{"formula": "intermetallic MgV2Rh3(1 0 1) slab", "sg": "P4/mmm, no. 123", "case": "10.9 Å film", "xc": "SG4", "remark": "doubtful: it includes the strain energy of another functional's geometry", "specific surface energy [J/m²]": 2.30}
{"formula": "intermetallic RuCo3Cu(11-20) slab", "sg": "R3m, no. 160", "case": "7.6 Å film", "xc": "PET-OMat-S (machine-learned potential)", "specific surface energy [J/m²]": 2.25}
{"formula": "MgZrSb2 (magnesium zirconium antimonide)", "sg": "P-3m1, no. 164", "case": "(10-10) face, 14.1 Å film", "xc": "r2SCAN meta-GGA", "specific surface energy [J/m²]": 0.80}
{"formula": "intermetallic IrAg2Zn8(0 0 1) slab", "sg": "Immm, no. 71", "case": "17.0 Å film", "xc": "DFT (PBEsol)", "specific surface energy [J/m²]": 1.13}
{"formula": "AgCuGeSe3(0 1 0) slab", "sg": "Cc, no. 9", "case": "18.1 Å film", "xc": "r2SCAN meta-GGA", "specific surface energy [J/m²]": 0.35}
{"formula": "intermetallic Sc5Co4Pd(1 1 0) slab", "sg": "P4/mmm, no. 123", "case": "4.3 Å film", "xc": "r2SCAN meta-GGA", "specific surface energy [J/m²]": 1.62}
{"formula": "TaP (tantalum phosphide)", "sg": "I41md, no. 109", "case": "(1 0 0) face, 8.3 Å film", "xc": "DFT (PBEsol)", "specific surface energy [J/m²]": 3.12}
{"formula": "Mg3IrCu", "sg": "Cmcm", "case": "(100) surface, 8.9 Å film", "xc": "optB86b-vdW", "remark": "doubtful: it includes the strain energy of another functional's geometry", "specific surface energy [J/m²]": 1.23}